Calculated properties

With PBEsol on HSE06 geometries, we obtain for the Sc-B pair (ScMg–BMg) in rock salt MgO (charge +1, spin 1/2, about Cs symmetry, nucleus: Mg with 6 O at 2.04 to 2.12 Å and 1 B at 2.53 Å, 2.53 Å from the atom with the most spin) a quadrupole coupling eQVzz/h of ²⁵Mg of -1.15 MHz and a net spin on the atom (in its Voronoi cell) of 0.008 electrons.